{"formula": "Ti2SeS2", "sg": "C2/m", "xc": "r²SCAN+rVV10", "calculated density [g/cm^3]": 4.36, "energy above the convex hull of competing phases [meV atom⁻¹]": 9, "E_coh per atom [eV/atom]": 5.30, "D(EF) [per eV per atom]": 0.46}
{"formula": "Ni2WO5", "sg": "P-1", "xc": "r²SCAN+rVV10", "net magnetization [μB/atom]": 0.0}
{"formula": "MnGeS3", "sg": "P-1", "xc": "r²SCAN+rVV10", "calculated density [g/cm^3]": 3.54, "energy above the convex hull of competing phases [meV atom⁻¹]": 39, "E_coh per atom [eV/atom]": 4.01}
{"formula": "lithium iron(III) diphosphate (LiFeP2O7)", "sg": "P1", "xc": "r²SCAN+U", "bulk modulus [GPa]": 81}
{"formula": "NiCoSnS4", "sg": "P4_122", "xc": "r²SCAN+rVV10", "formation enthalpy [eV/atom]": -0.5}
{"formula": "Fr2InCmCl6", "sg": "Fm-3m", "case": "compare: mixture", "xc": "LDA against the same mixture relaxed again", "ΔE_LDA vs. competing-phase mixture [meV atom⁻¹]": 54}
{"formula": "ScFeAl", "sg": "Imma", "xc": "PBEsol", "shear modulus G [GPa]": 65, "E [GPa]": 164}
{"formula": "NaFeCr4S8", "sg": "Cm", "xc": "r2SCAN", "mean atomic volume [A^3/atom]": 19}
{"formula": "CoAgAs", "sg": "P2_1/c", "xc": "r²SCAN+rVV10", "net magnetization [μB/atom]": 0.1}
{"formula": "Ag4CoS3", "sg": "R-3", "xc": "r²SCAN+rVV10", "formation enthalpy [eV/atom]": -0.1}
{"formula": "Fe3IrO6", "sg": "R-3", "case": "(11-20) surface", "xc": "r2SCAN", "ionization potential [eV]": 5.1}
{"formula": "(10-14)-oriented CaSnN2 surface", "sg": "R-3m", "xc": "r2SCAN", "surface energy [J m⁻²]": 0.9}
{"formula": "chromium diboride (CrB2)", "sg": "P6_3/mmc", "xc": "r2SCAN", "formation enthalpy [eV/atom]": -0.3, "experimental value": "CrB2 (P6/mmm): formation enthalpy = -130 kJ/mol (298 K)"}
{"formula": "HfMoRu", "sg": "Cmcm", "xc": "r2SCAN", "net magnetization [μB/atom]": 0.0}
{"formula": "Ca4O3", "sg": "P4/nmm", "xc": "r2SCAN", "calculated density [g/cm^3]": 2.68, "energy above the convex hull of competing phases [meV atom⁻¹]": 35, "E_coh per atom [eV/atom]": 5.13, "D(EF) [per eV per atom]": 0.17}
{"formula": "PdTiO4", "sg": "P2/c", "xc": "r²SCANh", "net magnetization [μB/atom]": 0.0}